Computed values

* NbWO5 (P2/m, No. 10): r2SCAN+U heat of formation -2.52 eV atom⁻¹